* reaction Hf(NH2)CpCl3* → Hf(HCl)Cp(NH)Cl2* on Hf/N-terminated HfN(100): harmonic transition-state theory on optB88-vdW//rev-vdW-DF2 (remark: the same calculation in rev-vdW-DF2 missed its lab check on barriers; the path's real top is probably higher; probably too high; only an estimate, as no saddle converged) log10 of the forward rate coefficient in s⁻¹ at 200 °C -11.6, log10 of the forward rate coefficient in s⁻¹ at 300 °C -7.0, log10 of the forward rate coefficient in s⁻¹ at 400 °C -3.8
* scission of surface-bound CH3OH into surface-bound CH3 and OH on Rh(111) predosed with O to 11.9 atoms/nm², slab cell with a surface area of 1.01 nm²: harmonic transition-state theory on r2SCAN+rVV10//rev-vdW-DF2 (remark: the same calculation in rev-vdW-DF2 missed its lab check on clean surfaces' barriers; the slab's lower magnetic state isn't used) log10 of the forward rate coefficient in s⁻¹ at 200 °C -13.5, log10 of the forward rate coefficient in s⁻¹ at 300 °C -8.9, log10 of the forward rate coefficient in s⁻¹ at 400 °C -5.6, log₁₀(k_−1/s⁻¹), reverse step, per site with θ = 1 for each reacting adsorbate, T = 300 °C -1.3, base-10 logarithm of the reaction probability per incident gas molecule at 300 °C, if not blocked by the layer -17.2
* the reaction MoCp2* + O* → Mo(Cp)* + cyclo[CH(O)CHCHCHCH]* on Mo(111): harmonic transition-state theory on RPBE//rev-vdW-DF2 (remark: an adsorbate's ring lies on the surface, and has nearly left its metal; only an estimate, as no saddle converged) log10 of the forward rate constant in site⁻¹ s⁻¹ at 200 °C and unit coverages -10.8, log10 of the forward rate constant in site⁻¹ s⁻¹ at 300 °C and unit coverages -6.7, log10 of the forward rate constant in site⁻¹ s⁻¹ at 400 °C and unit coverages -3.8
* decomposition of Nb(CH3)3Cl2* to Nb(CH3)3Cl* + Cl* over silicon-terminated NbSi2(10-12) with preadsorbed hydrogen (9.8 atoms/nm²), slab cell with a surface area of 1.53 nm²: harmonic transition-state theory on RPBE//rev-vdW-DF2 (remark: the layer rearranges into a higher form than its reference, and a lower one may exist; the saddle has no imaginary mode on a rigid slab; the surface itself rearranges; may be too fast, as any rise to the separated fragments isn't counted; the reactant is unbound in this method, so this means little) log10 of the forward rate coefficient in s⁻¹ at 200 °C 9.3, log10 of the forward rate coefficient in s⁻¹ at 300 °C 10.0, log10 of the forward rate coefficient in s⁻¹ at 400 °C 10.6
* reaction AlH(CH3)2I(a) + Cu(a) → AlH(CH3)I(a) + Cu(CH3)(a) on Al/Cu-terminated (001) η2-CuAl (axis setting b < c < a): harmonic transition-state theory on r2SCAN+rVV10//rev-vdW-DF2 (remark: the same calculation in rev-vdW-DF2 missed its lab check on barriers) log10 of the forward rate constant in site⁻¹ s⁻¹ at 200 °C and unit coverages 8.4, log10 of the forward rate constant in site⁻¹ s⁻¹ at 300 °C and unit coverages 9.0, log10 of the forward rate constant in site⁻¹ s⁻¹ at 400 °C and unit coverages 9.5, log₁₀(k_−1/s⁻¹), reverse step, per site with θ = 1 for each reacting adsorbate, T = 300 °C 3.0
* H2O2* → 2 OH* on CO-precovered Ir(111) (7.8 CO/nm²), slab cell with a surface area of 1.03 nm²: harmonic transition-state theory on RPBE//rev-vdW-DF2 (remark: the layer rearranges into a higher form than its reference, and a lower one may exist; the reactant is unbound in this method, so this means little) log10 of the forward rate coefficient in s⁻¹ at 200 °C 10.9, log10 of the forward rate coefficient in s⁻¹ at 300 °C 11.2, log10 of the forward rate coefficient in s⁻¹ at 400 °C 11.4
* elementary step N2O* ⟶ NO* + N* on a Ru(0001) surface precovered with trimethylenemethane, C(CH2)3, at 2.9 nm⁻², 1.02 nm² cell, tmm: trimethylenemethane: harmonic transition-state theory on RPBE//rev-vdW-DF2 (remark: the reactant is unbound in this method, so this means little) log10 of the forward rate coefficient in s⁻¹ at 200 °C 10.9, log10 of the forward rate coefficient in s⁻¹ at 300 °C 11.3, log10 of the forward rate coefficient in s⁻¹ at 400 °C 11.5
* dissociation of adsorbed SiI into adsorbed I and Si on Si-terminated HfSi(210), lattice axes ordered b < c < a: harmonic transition-state theory on optB88-vdW//rev-vdW-DF2 (remark: the same calculation in rev-vdW-DF2 missed its lab check on barriers) log10 of the forward rate coefficient in s⁻¹ at 200 °C 11.2, log10 of the forward rate coefficient in s⁻¹ at 300 °C 11.4, log10 of the forward rate coefficient in s⁻¹ at 400 °C 11.5, log₁₀(k_−1/s⁻¹), reverse step, per site with θ = 1 for each reacting adsorbate, T = 300 °C 8.3
* adsorbed SiHCl3 → adsorbed SiCl3 + adsorbed H on Co/Si-terminated CoSi(100) bearing 2.6 acac ligands per nm², 1.56 nm² cell, acac: acetylacetonate: harmonic transition-state theory on RPBE//rev-vdW-DF2 (remark: a lower path may have been missed; DFT didn't follow the whole path; may be too fast, as any rise to the separated fragments isn't counted; the reactant is unbound in this method, so this means little) log10 of the forward rate coefficient in s⁻¹ at 200 °C -2.9, log10 of the forward rate coefficient in s⁻¹ at 300 °C -0.4, log10 of the forward rate coefficient in s⁻¹ at 400 °C 1.3
* reaction Al(C2H5)3* → Al(C2H5)2* + C2H5* on Al/Ni-terminated NiAl(110) precovered with 3.0 (EtCp) per nm², slab cell with a surface area of 1.64 nm²: harmonic transition-state theory on optB88-vdW//rev-vdW-DF2 (remark: the same calculation in rev-vdW-DF2 missed its lab check on clean surfaces' barriers; it may split as it lands; may be too fast, as any rise to the separated fragments isn't counted) log10 of the forward rate coefficient in s⁻¹ at 200 °C -4.9, log10 of the forward rate coefficient in s⁻¹ at 300 °C -2.2, log10 of the forward rate coefficient in s⁻¹ at 400 °C -0.3
* *HCHO → *HCO + *H on Ni2Al3(10-11) (Al-terminated): harmonic transition-state theory on optB88-vdW//rev-vdW-DF2 (remark: the same calculation in rev-vdW-DF2 missed its lab check on barriers; the barrier may be too low, as DFT didn't follow the whole path) log10 of the forward rate coefficient in s⁻¹ at 200 °C 5.4, log10 of the forward rate coefficient in s⁻¹ at 300 °C 6.8, log10 of the forward rate coefficient in s⁻¹ at 400 °C 7.7, log₁₀(k_−1/s⁻¹), reverse step, per site with θ = 1 for each reacting adsorbate, T = 300 °C 2.9, log10 of the probability of reaction per surface impingement from the gas at 300 °C 0.0
* Ni(CO)4* → Ni(CO)3* + CO* step on a mixed Ni/Si-terminated NiSi(111) slab carrying 6.9 co-adsorbed CO per nm² beforehand, slab cell with a surface area of 1.16 nm²: harmonic transition-state theory on r2SCAN+rVV10//rev-vdW-DF2 (remark: the same calculation in rev-vdW-DF2 missed its lab check on clean surfaces' barriers; the surface itself rearranges; the layer rearranges into a higher form than its reference, and a lower one may exist; may be too fast, as any rise to the separated fragments isn't counted) log10 of the forward rate coefficient in s⁻¹ at 200 °C 7.8, log10 of the forward rate coefficient in s⁻¹ at 300 °C 8.1, log10 of the forward rate coefficient in s⁻¹ at 400 °C 8.4, base-10 logarithm of the reaction probability per incident gas molecule at 300 °C, if not blocked by the layer -4.0
* Al(CH3)2Cl(a) → Al(CH3)Cl(a) + CH3(a) on Al-terminated Al3Ti(110) with 3.6 adsorbed N(CH3)2 per nm², slab cell with a surface area of 1.4 nm²: harmonic transition-state theory on rev-vdW-DF2 (remark: this method missed its lab check on clean surfaces' barriers; an adsorbed state may be short-lived; the layer rearranges into a higher form than its reference, and a lower one may exist; no saddle, as the path falls straight to the products; may be too fast, as any rise to the separated fragments isn't counted) log10 of the forward rate coefficient in s⁻¹ at 200 °C 8.3, log10 of the forward rate coefficient in s⁻¹ at 300 °C 8.6, log10 of the forward rate coefficient in s⁻¹ at 400 °C 8.9
* the reaction Al(C2H5)F2* → AlF2* + C2H5* on Al-terminated D023-ZrAl3(110): harmonic transition-state theory on optB88-vdW//rev-vdW-DF2 (remark: the same calculation in rev-vdW-DF2 missed its lab check on barriers) log10 of the forward rate coefficient in s⁻¹ at 200 °C 7.3, log10 of the forward rate coefficient in s⁻¹ at 300 °C 8.3, log10 of the forward rate coefficient in s⁻¹ at 400 °C 8.9, log₁₀(k_−1/s⁻¹), reverse step, per site with θ = 1 for each reacting adsorbate, T = 300 °C 11.5, log10 of the probability of reaction per surface impingement from the gas at 300 °C 0.0
* the reaction PH2* → PH* + H* on Mo/Si-terminated tetragonal MoSi2(110): harmonic transition-state theory on optB88-vdW//rev-vdW-DF2 (remark: the same calculation in rev-vdW-DF2 missed its lab check on barriers; the saddle is mainly another motion than the bond's breaking) log10 of the forward rate coefficient in s⁻¹ at 200 °C 7.6, log10 of the forward rate coefficient in s⁻¹ at 300 °C 8.7, log10 of the forward rate coefficient in s⁻¹ at 400 °C 9.5, log₁₀(k_−1/s⁻¹), reverse step, per site with θ = 1 for each reacting adsorbate, T = 300 °C 5.1
* reaction AlCl* → Al* + Cl* on Al/Cu-terminated θ-CuAl2(101): harmonic transition-state theory on optB88-vdW//rev-vdW-DF2 (remark: the same calculation in rev-vdW-DF2 missed its lab check on barriers) log10 of the forward rate coefficient in s⁻¹ at 200 °C 7.9, log10 of the forward rate coefficient in s⁻¹ at 300 °C 8.7, log10 of the forward rate coefficient in s⁻¹ at 400 °C 9.2, log₁₀(k_−1/s⁻¹), reverse step, per site with θ = 1 for each reacting adsorbate, T = 300 °C 9.2, log10 of the probability of reaction per surface impingement from the gas at 300 °C 0.0
* I loss from SiI3N(C(CH3)(NCH(CH3)2))(CH(CH3)2)* to give SiI2N(C(CH3)(NCH(CH3)2))(CH(CH3)2)* + I* on CoSi2(110) (Co/Si-terminated): harmonic transition-state theory on RPBE//rev-vdW-DF2 (remark: a lower, chelated state may have been missed; further bonds break past the saddle; the reactant is unbound in this method, so this means little) log10 of the forward rate coefficient in s⁻¹ at 200 °C 10.1, log10 of the forward rate coefficient in s⁻¹ at 300 °C 10.6, log10 of the forward rate coefficient in s⁻¹ at 400 °C 11.1
* reaction Ru(dmbd)(CO)2* → Ru(dmbd)(CO)* + CO* on Al/Ru-terminated RuAl(110), dmbd: 2,3-dimethylbutadiene: harmonic transition-state theory on rev-vdW-DF2 (remark: this method missed its lab check on barriers) log10 of the forward rate coefficient in s⁻¹ at 200 °C 10.5, log10 of the forward rate coefficient in s⁻¹ at 300 °C 11.0, log10 of the forward rate coefficient in s⁻¹ at 400 °C 11.4, log₁₀(k_−1/s⁻¹), reverse step, per site with θ = 1 for each reacting adsorbate, T = 300 °C 7.3
* TiBr4* + SiCl3* → TiBr3* + SiBrCl3* on Si/Ti-terminated C54-phase TiSi2(131), indexed in the a < b < c setting: harmonic transition-state theory on RPBE//rev-vdW-DF2 (remark: further bonds break past the saddle) log10 of the forward rate constant in site⁻¹ s⁻¹ at 200 °C and unit coverages 3.2, log10 of the forward rate constant in site⁻¹ s⁻¹ at 300 °C and unit coverages 5.1, log10 of the forward rate constant in site⁻¹ s⁻¹ at 400 °C and unit coverages 6.5